Simulation summary

According to rev-vdW-DF2, the band of the C-C stretch of CH3 bonded to C (mixed with the Si-N stretch of NH bonded to Hf and Si; N-C stretch of CH2 bonded to C and N; the lower in wavenumber of 2 such; one mode per cell) at the reacting site before the step N-Hf(NH2)(NEtMe)2* + NH3 → N-Hf(NH2)2(NEtMe)* + HNEtMe (earlier: Hf(NEtMe)4 binds at N-H and loses NEtMe as HNEtMe, then NH3 replaces the grafted group's NEtMe with NH2, releasing HNEtMe) on β-Si3N4(0001) with 6.0 NH2 and 6.0 NH per nm² (1.5 nm² cell) (remark: such values missed their lab check in r2SCAN+rVV10) has a band position (harmonic approximation) of 858 1/cm.